{"compound": "VO2F", "space_group": "Cc", "method": "r²SCAN", "ε∞": 4.14, "wavenumber of the lowest optical phonon at the Γ point [1/cm]": 89, "max. Gamma-point phonon frequency (incl. LO/TO splitting) [1/cm]": 1029, "average polar-mode frequency ⟨ω⟩ [1/cm]": 173}
{"compound": "nickel arsenide NiAs2", "space_group": "C2/c", "method": "r²SCAN", "ε∞": 24.87}
{"compound": "thallium mercury tantalum fluoride TlHgTaF6", "space_group": "F-43m", "method": "r²SCAN", "ε∞": 2.40, "wavenumber of the lowest optical phonon at the Γ point [1/cm]": 31, "max. Gamma-point phonon frequency (incl. LO/TO splitting) [1/cm]": 685}
{"compound": "wolframite-type ScTaO4", "method": "r²SCAN", "ε∞": 4.66, "wavenumber of the lowest optical phonon at the Γ point [1/cm]": 116, "max. Gamma-point phonon frequency (incl. LO/TO splitting) [1/cm]": 835, "average polar-mode frequency ⟨ω⟩ [1/cm]": 273}
{"compound": "Li-Ca-Bi compound LiCaBi", "space_group": "Pnma", "method": "r²SCAN", "ε∞": 10.52}
{"compound": "Li2CaGeO4", "space_group": "I-42m", "method": "r²SCAN", "ε∞": 3.12, "wavenumber of the lowest optical phonon at the Γ point [1/cm]": 185, "max. Gamma-point phonon frequency (incl. LO/TO splitting) [1/cm]": 819, "average polar-mode frequency ⟨ω⟩ [1/cm]": 254}
{"compound": "NaLaTa2O7", "space_group": "I-4m2", "method": "r²SCAN", "ε∞": 3.76, "wavenumber of the lowest optical phonon at the Γ point [1/cm]": 67, "max. Gamma-point phonon frequency (incl. LO/TO splitting) [1/cm]": 935, "average polar-mode frequency ⟨ω⟩ [1/cm]": 89}
{"compound": "TiGeO4", "space_group": "P2/c", "method": "GGA-PBEsol", "ε∞": 6.10, "wavenumber of the lowest optical phonon at the Γ point [1/cm]": 162, "max. Gamma-point phonon frequency (incl. LO/TO splitting) [1/cm]": 789, "average polar-mode frequency ⟨ω⟩ [1/cm]": 265}
{"compound": "strontium magnesium tantalum nitride SrMgTaN3", "space_group": "Cc", "method": "r²SCAN", "ε∞": 4.92, "wavenumber of the lowest optical phonon at the Γ point [1/cm]": 110, "max. Gamma-point phonon frequency (incl. LO/TO splitting) [1/cm]": 881, "average polar-mode frequency ⟨ω⟩ [1/cm]": 213}
{"compound": "LiSrBi", "space_group": "Pnma", "method": "r²SCAN", "ε∞": 9.94}
{"compound": "Lu2CdS4", "space_group": "Fd-3m", "method": "r²SCAN", "ε∞": 5.69}
{"compound": "potassium lithium palladium antimonide KLiPdSb2", "space_group": "Cmcm", "method": "r²SCAN", "ε∞": 22.06}